Computed values

optB88-vdW//rev-vdW-DF2 predicts that the reaction CH2CHC* → CHCHC* + H* on Ru(10-11) (remark: not checked against measurements) has an energy of reaction with all species adsorbed separately of -0.28 eV.